Calculated properties

CrFeRh6 in P4/mmm by r²SCAN -> real relative permittivity (n² − k²) at 633 nm -23, imaginary permittivity ε″ at 633 nm 37